With DFT (r2SCAN), we obtain for tetragonal Hf4InPt4Sb2Tl in #82 (remark: doubtful) an electron effective mass of 0.75 m_0.
Calculations on orthorhombic ordered Ba0.5Ca0.5Mg2As2 in #65 with DFT-PBEsol (remark: doubtful: the gap is so narrow that the bands may be inverted) yield an electron effective mass of 0.26 m_0.
Calculations on monoclinic hafnium dioxide (+1.5% shear strain between [010] and [001]) with hybrid DFT (HSE06) yield an electron effective mass of 1.36 m_0.
Calculations on trigonal BePbSe4Zn2 in #156 with DFT (r2SCAN) yield an electron effective mass of 1.12 m_0.
Calculations on triclinic CsSe3 in #2 (+2.4% uniaxial strain along [001]) with DFT (LDA) yield an electron effective mass of 0.95 m_0.
Calculations on trigonal AlAs3Ga5P3 in #156 with r²SCAN-L yield an electron effective mass of 0.12 m_0.
Calculations on tetragonal ordered AlP0.4As0.2Sb0.4 in #119 with mTASK yield an electron effective mass of 0.38 m_0.
Calculations on CsRhS2 in R3m with DFT (r2SCAN) yield an electron effective mass of 0.52 m_0.
With GLLB-SC, we obtain for PbGeSi4N8 in Pm an electron effective mass of 0.56 m_0.
With DFT (r2SCAN), we obtain for rhombohedral RbRhSe2 in #166 an electron effective mass of 0.32 m_0.
With DFT-PBEsol, we obtain for tetragonal Cs2I5Sc in #123 (-0.75% uniaxial strain along [001]) (remark: doubtful) an electron effective mass of 2.21 m_0.
With DFT (LDA), we obtain for Sn2HfF8 in C2/m (remark: doubtful) an electron effective mass of 0.98 m_0.
With mTASK, we obtain for Li9BiSb2 in Immm (-1.5% biaxial strain in the (001) plane) (remark: doubtful) an electron effective mass of 0.39 m_0.
With N12, we obtain for triclinic AlNaSe4Zn2 in #1 an electron effective mass of 0.15 m_0.
With r²SCAN+rVV10, we obtain for orthorhombic ordered W0.75Mo0.25O3 in #47 (-1.6% biaxial strain in the (010) plane) (remark: doubtful) an electron effective mass of 0.24 m_0.
Calculations on AlPO4 in P6222 with DFT (r2SCAN) yield an electron effective mass of 0.54 m_0.
Calculations on monoclinic ordered Mg0.375Cd0.25Zn0.375Se in #8 (at 12 GPa) with DFT (r2SCAN) yield an electron effective mass of 0.18 m_0.
Calculations on monoclinic BaBi2O6 in #15 with N12 yield an electron effective mass of 0.48 m_0.
With MS0, we obtain for triclinic Hg3STe2 in #1 an electron effective mass of 0.70 m_0.
With TASK, we obtain for cubic Ba2CdO6Se in #225 an electron effective mass of 0.25 m_0.
With DFT (LDA), we obtain for C9H7P3 in P-1 an electron effective mass of 1.66 m_0.
Calculations on tetragonal ordered Cs0.5Na0.5Br in #129 (-0.75% biaxial strain in the (001) plane) with DFT-PBEsol yield an electron effective mass of 0.35 m_0.
Calculations on CFN in Imm2 with rVV10 yield an electron effective mass of 0.79 m_0.
Calculations on cubic Pb3Te4Zn in #215 with LMBJ yield an electron effective mass of 0.30 m_0.